chloromagnesite (magnesium dichloride), (0001)-plane biaxial strain: +2.4%, cell clamped out of plane; PBE+D3(BJ); average nearest-neighbor distance: 2.527 angstrom; shortest Mg–X distance (X in the first shell): 2.527 angstrom; distance from Mg to its farthest first-shell neighbor: 2.527 angstrom
HfZrO4 (HZO) [P-4m2, no. 115], +2% strain along the [100] axis, no transverse cell relaxation; DFT-PBE; average nearest-neighbor distance: 2.082 angstrom; shortest Zr–X distance (X in the first shell): 2.074 angstrom; distance from Zr to its farthest first-shell neighbor: 2.097 angstrom
MnFeSb [P-62m, no. 189], using the MnFeAs cell parameters; DFT (r2SCAN); average nearest-neighbor distance: 2.438 angstrom; average of the 9 shortest interatomic distances from the Sb site: 2.482 angstrom
Ba2InPO6 [P4/mmm, no. 123], using the Ba2InVO6 cell parameters; DFT-PBE; average nearest-neighbor distance: 2.077 angstrom; average of the 2 shortest interatomic distances from the P site: 1.580 angstrom